When Cu3TaSe3S (space group R3m) (+1.5% biaxial strain in the (11-20) plane) is calculated with GGA-PBE, the theoretical band gap is 1.59 eV. When CdS3SeZn3 (space group Pm, no. 6) is calculated with GGA-PBEsol, the static dielectric constant is 9.4. We ran LDA on AlNi (space group R-3m, no. 166) (remark: without LO-TO splitting) and found that its highest zone-center phonon frequency is 366 cm⁻¹. When BrPbS2Sb (space group C2/m, no. 12) (+2% uniaxial strain along [100], other dimensions held) is calculated with WC, the mean electron effective mass is 0.30 electron masses. We ran PW91 on N3NbZr2 (space group C2/m, no. 12) (remark: doubtful: it includes the strain energy of another functional's geometry) and found that its energy relative to the Immm order is -1.869 meV/atom. We ran GGA-PBEsol on a 2D form of InSe (+1.6% uniaxial strain in its plane, at right angles to a shortest lattice vector, other dimensions held) and found that its electron affinity is 4.44 eV. When Fe3PtPdNi (space group Pmm2) is calculated with PET-OMat-S (machine-learned potential) (remark: without LO-TO splitting), the highest zone-center phonon frequency is 240 cm⁻¹. When BiGeScTe4 (space group F222, no. 22) is calculated with PET-OMat-S (machine-learned potential), the volume is 32.2 Å³ per atom. When Cd2SnGeO6 (space group R3) is calculated with MACE-MPA-0 (machine-learned potential) (remark: without LO-TO splitting), the highest zone-center phonon frequency is 610 cm⁻¹. When Li2NbO6Ta (space group R3, no. 146) (+0.75% biaxial strain in the (0001) plane) is calculated with GGA-PBE, the volume is 11.0 Å³ per atom. When Ge2Pt3Zn3 (space group Pm, no. 6) (-1.6% biaxial strain in the (001) plane) is calculated with GGA-PBE, the density of states within about 0.2 eV of the Fermi level is 0.308 states/eV per atom. When InN4ScY2 (space group Pmmm, no. 47) is calculated with TPSS, the hole mass (harmonic mean over directions) is 0.337 m_e.